First-principles data

Formula	System	Functional	Remark	Hole optical effective mass [m_e]	Unscreened Drude plasma energy [eV]
F-43m SiGe with [Be_Ge] = 1.5×10²¹ cm⁻³ (6.25% of Ge sites)	non-SOC calculation, ordered alloy host at its undoped r2SCAN lattice constants, periodic neutral impurity array	TASK on r2SCAN geometries	the same calculation in HSE06 missed its lab check	0.369	3.31